Simulation summary

rev-vdW-DF2 gives O penetration into MnP-type RhSi through its Si-terminated (011) surface (axes b < a < c, the most weakly bound atom of an adsorbed layer of 5.1 O atoms/nm² (4 per cell), with the others left on the surface, from its most stable site on the surface to that up to 2.15 Å deep) (remark: not checked against measurements; metastable, as a structure with a displaced host atom lies lower; the saddle leads to a state with a displaced host atom) a ZPE-uncorrected overall barrier of 1.88 eV, a barrier zero-point correction ΔZPE of -0.01 eV and a frequency prefactor evaluated at 300 °C of 6.1e+12 s⁻¹.
LAK on r2SCAN geometries predicts that an O atom (bonded to 3 In; 3.74 Å from the defect) at interstitial H (charge -1; as H on metal; nearest metals Zn at 1.9 Å, In at 1.9 Å, Zn at 1.9 Å, Zn at 3.2 Å and Zn at 3.2 Å) in amorphous oxide of In and Zn in the atomic ratio 1:2 (remark: such values missed their lab check; a learned potential made the glass; usually not the lowest form at this charge; includes a lasting rearrangement of the glass) has an electric quadrupole coupling constant C_Q of the O-17 nucleus of 3.90 MHz.
binary-encounter-Bethe (BEB) theory on G0W0 levels//ωB97X-D3(BJ) gives gaseous BF2(NH2) (name: aminodifluoroborane) (remark: not checked against measurements) a total electron impact ionisation cross-section at 100 eV of 6.28 Å², a total electron impact ionisation cross-section at 200 eV of 5.56 Å², a total electron impact ionisation cross-section at 500 eV of 3.58 Å² and a total electron impact ionisation cross-section at 1000 eV of 2.25 Å².
B3LYP-D4/C-PCM predicts that the aqueous oxidation of the Si-Si bond of SiH-Si under the dimer of a nine-atom cage cut from Si(100) and capped with H (a cluster model of silicon) by peracetic acid (3 further explicit waters, etchant at 1 mol/L, multistep oxidation) (remark: this method missed its lab check) has a Gibbs energy change at 25 °C on going from the structure at the foot of the ωB97M-V barrier to the one at its top of 103.0 kJ/mol.
r2SCAN on r2SCAN+rVV10 geometries predicts that a surface Zr atom (bonded to 6 O, and to Cl of the adsorbate; 1.6 Å below the adsorbate-free surface's top heavy atom; one of 2 alike) beside the adsorbed product of the step O-H* + BCl3 → O-BCl2* + HCl on hydroxyl-covered monoclinic ZrO$_2$(-111) with a bridging OH density of 4.5 × 10¹⁴ cm⁻² (coverage 0.75 per nm²) (remark: the product may have lower forms) has a ground-state partial charge on Zr from Bader analysis of 2.63 e, a Bader atomic charge q(Zr) in the core-hole final state, hole charge counted of 2.68 e and a spread of initial-state Zr 3d5/2 binding-energy shifts over like sites (maximum minus minimum) of 0.25 eV.
r2SCAN+rVV10 gives a Cl atom (in Cl3MoO; bonded to Mo, and to Rh of the surface; one of 2 alike) of the adsorbed product of the step MoOCl4 → MoOCl3* + Cl* on clean Rh(111) (coverage 1.01 per nm²) (remark: the product may have lower forms) a bond distance R(Cl–Mo) of 2.41 Å, a Cl–Rh bond length to the surface of 2.45 Å and a Δz above the uppermost heavy atom of the adsorbate-free surface of 2.5 Å.
ωB97M-V//r2SCAN+rVV10 predicts that the etch reaction MgF2(s) + 2 iPrOH(g) → Mg(OiPr)2(g) + 2 HF(g) of bulk MgF2 [P42/mnm] (remark: only r2SCAN+rVV10 has a lab check's verdict) has an overall energy of reaction per atom etched of 5.49 eV.
HSE06 on r2SCAN geometries predicts that a Zn atom (neighbours O at 1.94, 2.03 and 2.05 Å; H at 1.64 Å; nearest metal Ga at 3.15 Å; 1.64 Å from the defect) at interstitial H (charge -1; as H on metal; nearest metals Zn at 1.6 Å, Ga at 1.9 Å, Ga at 3.0 Å, Ga at 3.1 Å and Ga at 3.2 Å) in amorphous In-Ga-Zn oxide (In:Ga:Zn = 1:2:1) (remark: such values missed their lab check; a learned potential made the glass; usually not the lowest form at this charge) has a ⁶⁷Zn quadrupole coupling constant (C_Q) of 11.5 MHz and an electric field gradient asymmetry parameter of 0.37.